Computed values

We ran r²SCAN+rVV10 on a surface Ir atom (bonded to 9 Ir, and to 2 C of the adsorbate; 0.2 Å above the adsorbate-free surface's top heavy atom; one of 2 alike) beside the adsorbed product of the step Ru(EtCp)2 → Ru(EtCp)* + EtCp* on adsorbate-free Ir(111) (areal coverage of 0.98 per square nanometer) (remark: the product may have lower forms) and found that its shortest bond length Ir-Ir is 2.71 Å, its longest bond length Ir-Ir is 2.87 Å, its shortest bond length Ir-C (to the adsorbate) is 2.19 Å and its longest bond length Ir-C (to the adsorbate) is 2.20 Å.